Calculations on VNi7As2 (space group I4/mmm) with r²SCAN yield an electrons per atom (filled shells, V 3d) of 3.9, a band centre from the Fermi level (filled shells, V 3d) of -2.82 eV, an electrons per atom (filled shells, Ni 3d) of 8.8, a band centre from the Fermi level (filled shells, Ni 3d) of -2.50 eV, an electrons per atom (filled shells, As 4s) of 1.6 and a band centre from the Fermi level (filled shells, As 4s) of -12.81 eV.
Calculations on Sc3OsAl3Si2 (scandium osmium aluminum silicide) (space group P-62m) with r²SCAN yield an electrons per atom (filled shells, Si 3p) of 3.2 and a band centre from the Fermi level (filled shells, Si 3p) of -3.08 eV.
Calculations on C10H6N2O4 (space group C2/c) with r2SCAN+rVV10 yield an electrons per atom (filled shells, N 2p) of 2.6 and a band centre from the valence band top (filled shells, N 2p) of -6.28 eV.
With r²SCAN, we obtain for Cu2HgMnS4 (copper mercury manganese sulfide) (space group I-42m) an electrons per atom (filled shells, S 3p) of 4.9 and a band centre from the Fermi level (filled shells, S 3p) of -3.40 eV.